Simulation summary

| Crystal | Symmetry | Case | Theory | Remark | Result |
|---|---|---|---|---|---|
| SrPdGa₂ | R3̄m | (112̄0) slab, 6.5 Å thick | LDA | - | mean density of states in a window of roughly ±0.2 eV centred on E_F 0.829 states/eV per atom |
| Ta4Pt4SiGe3 | Pm | - | SevenNet-0 (machine-learned potential) | doubtful: it relaxed to a cell whose proportions differ from the given one's by over 8% | formation enthalpy -0.6 eV atom⁻¹ |
| ZrGeSeTe₃ | Cmc2₁ | free-standing 2D crystal, thickness 1 layer | HSE06+D3 | - | computed E_g (direct) 1.606 eV |
| InSb₅Te₉ | P31m | - | r2SCAN+D3(BJ) | - | formation enthalpy -0.2 eV atom⁻¹ |